DFT results

* Ba3Ti2O7 (Fmm2), N-on-O substitution (site 3 of 3), sublattice concentration 1/14: r²SCAN (remark: doubtful) largest spin moment on one atom 0.610 μB